## wurtzite gallium antimonide
DFT (PBEsol) results
volume: 28.5 Å3/atom

## AgGaSe2 (space group P-4m2)
hybrid DFT (HSE06) results
ΔH$_{f}$: -0.55 eV atom⁻¹
measured: AgGaSe2 (I-42d): formation enthalpy = -239.4 kJ/mol, or -0.6203 eV/atom (298 K, EMF)

## orthorhombic TaRh (space group Pmma)
DFT (r2SCAN) results
computed VBM–CBM gap: 0.00 eV
measured: TaRh (phase not stated): band gap = 0 eV (a metal, no gap)

## tetragonal Lu$_{6}$InPbC$_{2}$ (space group P4/mmm), 1 + 1 superlattice
DFT (PBEsol) results
volume: 21.0 Å3/atom